Calculated properties

## gallium antimonide (space group F4̄3m), under uniaxial tension along [210], all other stress components relaxed
r²SCAN results
d(Ga–Sb) of the most stretched bond at tensile strain ε = 0%: 2.657 Å
d(Ga–Sb) of the most stretched bond at tensile strain ε = 1%: 2.665 Å
d(Ga–Sb) of the most stretched bond at tensile strain ε = 2.5%: 2.676 Å
d(Ga–Sb) of the most stretched bond at tensile strain ε = 5%: 2.698 Å
d(Ga–Sb) of the most stretched bond at tensile strain ε = 7.5%: 2.723 Å
d(Ga–Sb) of the most stretched bond at tensile strain ε = 10%: 2.751 Å